First-principles data

| crystal | symmetry | case | functional | result |
|---|---|---|---|---|
| hexagonal Sn6PdSe2 | P-62m, no. 189 | - | HSE06 | theoretical bandgap 0.0 eV |
| orthorhombic BaCaHgP2 | Cmc21, no. 36 | - | SG4 | theoretical lowest direct bandgap 0.551 eV |
| FeNi2Ga | Fm-3m | spins parallel | PBEsol | average volume per atom 11 Å³ per atom |
| tetragonal Co2CuIn2 | I4/mmm, no. 139 | +1.2% uniaxial strain along [100] | r²SCAN | net magnetic moment μ 0.7 μB/atom |